Simulation summary

PET-OMAD-S+D3(BJ) (machine-learned potential) predicts that CaSc2Si2 (space group P4mm) has a frequency of the lowest Γ-point optical mode (negative values denote imaginary frequencies) of 87.51 1/cm.

PBEsol predicts that Li₄AuCuSb₂ (space group R3m, rhombohedral) (+2% biaxial strain in the (0001) plane) has a frequency of the lowest Γ-point optical mode (negative values denote imaginary frequencies) of 37.16 1/cm.